LaAu2InO4 in P-1, treated as non-magnetic
functional: r2SCAN
cell volume per atom: 15.5 Å³ per atom